Simulation summary

a free-standing (001) film of 8 cation layers cut from polar orthorhombic (Pca21) Hf0.5Zr0.5O2, polar axis c, Hf and Zr in alternate planes, 1×2 cell, with 1 × (O²⁻ added on the positive face and O²⁻ taken off on the negative face) per 53 Å² cell / r²SCAN+rVV10 (remark: not checked against measurements) / change from the bulk in the spacing between cation layers 7 and 8 (counted from the polarization's positive face): 7.3 %